## tetragonal Sc2Co2CuZn5 (P4/mbm)
r2SCAN meta-GGA results
volume per atom: 15 A^3/atom